Q: What does PBEsol on HSE06 geometries give for an O vacancy with 2 N in place of 2 O beside it (charge +5; spin moment 1 μB; 1.4 Å into the amorphous InGaZnO4 from the interface; nearest its centre are O at 1.6 Å, O at 2.1 Å and N at 2.1 Å) in a stack of amorphous SiO2 on an amorphous InGaZnO4 substrate (remark: atoms' shifts narrowly missed their lab check; one small model of the interface; includes a wider rearrangement of the stack; an unsure alignment; atoms move off their sites; the defect has rebonded away from its first site)?
A: The defect-induced initial-state O 1s CLS of a single atom at 1.6 Å from the centre of the defect is 3.14 eV, the defect-induced initial-state O 1s CLS of a single atom at 2.1 Å from the centre of the defect is 2.90 eV, the defect-induced initial-state Zn 2p CLS of a single atom at 2.5 Å from the centre of the defect is 0.34 eV, the defect-induced initial-state Ga 2p CLS of a single atom at 2.8 Å from the centre of the defect is 1.42 eV, the defect-induced initial-state Zn 2p CLS of a single atom at 2.8 Å from the centre of the defect is 0.42 eV and the defect-induced initial-state In 3d CLS of a single atom at 2.9 Å from the centre of the defect is 1.43 eV.

Task: estimate the DD-PBE0 on HSE06 geometries result for Al on Si's site next to interstitial Li in alpha-quartz SiO2 (space group P3221) (charge +1, spin 1/2, about C1 symmetry, nucleus: O with 2 Si at 1.60 to 1.64 Å, 2.52 Å from the atom with the most spin) (remark: HSE06, which gave the structure, may spread the hole too far).
Answer: isotropic ¹⁷O HFCC -15.4 MHz, anisotropic ¹⁷O hyperfine coupling constant b (A∥ = a + 2b) -10.7 MHz, ¹⁷O quadrupolar coupling constant CQ -5.20 MHz and ∫(ρ↑ − ρ↓) dV over the atom's Voronoi cell 0.054 electrons